Computed values

DFT-r2SCAN gives a neutral vacancy on the Hf sublattice (site 1 of 2) in trigonal VHfTaC3 (vanadium hafnium tantalum carbide) (space group #156) (48-atom cell, from the pure elements) a defect formation energy of 6.10 eV. DFT-HSE06 gives tetragonal cadmium monoxide (CdO) (space group #87) a unit cell dimension a of 9.066 angstrom, a length of lattice vector c of 3.764 angstrom, a ρ of 5.514 g/cm3, a mean NN distance of 2.122 angstrom and a shortest interatomic distance d_min of 2.122 angstrom. As measured, CdO (rock-salt, Fm-3m) has a density of 8.15 g/cm³. DFT-HSE06 gives a (0 1 0) slab of orthorhombic Ca2NiCuSn4 intermetallic (space group #38) (4.4 Å film) (remark: doubtful: it includes the strain energy of another functional's geometry) a surface energy σ of 0.70 J m-2. DFT-PBEsol predicts that a (1 0 1) slab of tetragonal plutonium ditelluride (PuTe2) (space group #129) (7.8 Å film) has a surface energy σ of 0.65 J m-2. HSEsol gives monoclinic La6PSb5 (0 1 0) (space group #12) (13.5 Å film) (remark: doubtful: it includes the strain energy of another functional's geometry) a surface energy σ of 1.03 J m-2. vdW-DF-cx predicts that tetragonal SrAc2S2H4 (1 0 0) (space group #139) (8.3 Å film) has a valence band maximum below the vacuum level of 4.11 eV. sX-LDA gives a (0 0 1) slab of monoclinic CsInBr2 (cesium indium bromide) (space group #15) (10.0 Å film) a valence band maximum below the vacuum level of 4.77 eV. PET-OMat-S (machine-learned potential) predicts that Cr2Co5Ni (space group I4/mmm) has an arithmetic mean of the Voigt and Reuss shear moduli of 121.6 GPa, a Young's modulus (Voigt–Reuss–Hill average) of 284.7 GPa, a largest normal-mode wavenumber at the simulation cell's Brillouin-zone center of 296.5 1/cm, an energy of mixing ΔE_mix (reference states: CrNi3 and CrCo3, both in space group Pm-3m) of 9.168 meV atom⁻¹, a Hill-averaged Poisson ratio of 0.171 and a longitudinal wave velocity of the polycrystalline aggregate of 5.902 km s⁻¹. DFT-r2SCAN predicts that monoclinic PtSbAs (space group #14) has an electronic density of states near the Fermi level (within about 0.4 eV) of 0.177 states/eV per atom. HSE06+D3 gives orthorhombic MoSeTe (space group #58) a unit cell dimension a of 5.818 angstrom, a b-axis lattice constant of 13.77 angstrom, a length of lattice vector c of 3.372 angstrom, a ρ of 7.439 g/cm3, a mean NN distance of 2.569 angstrom and an average interlayer distance d of 6.884 angstrom. DFT-PBEsol gives a (1 0 0) slab of tetragonal YMn2B2 (yttrium manganese boride) (space group #139) (5.1 Å film) a magnetic moment per atom of 0.67 Bohr magnetons per atom. PET-OMat-S (machine-learned potential) predicts that the (010) surface of Sc2Pt4AlSi (space group Amm2) (8.8 Å film) has a surface energy σ of 1.66 J m-2.